Calculated properties

1. SrRh₂SiGe (I4mm): HISS computed band gap E_g 0.0 eV
2. KLiHgAs (R3m): mBEEF computed band gap E_g 0.0 eV